formula	symmetry	case	functional	remark	computed band gap [eV]
AuRh	I4<sub>1</sub>/amd	-	HISS	-	0.0
LiRhAl2	Fm-3m	-	HISS	-	0.0
CaRu2SiP	I4mm	on the lattice of SrRu2SiP	DFT (r2SCAN)	-	0.0
Al<sub>2</sub>Pd<sub>3</sub>	I4/mmm	-	DFT (r2SCAN)	-	0.0
BrISn	C2/m	at the lattice parameters of PbBrI	r2SCAN+rVV10+SOC	-	1.9
GeReSr	P4/nmm	-	DFT (r2SCAN)	-	0.0
BiMoN<sub>3</sub>	Cmcm	-1% (001) biaxial strain	DFT (PBEsol)	doubtful: the gap is so narrow that the bands may be crossed or inverted	0.1
BeCdSn2As4	I-4	-	hybrid DFT (HSE06)	-	0.8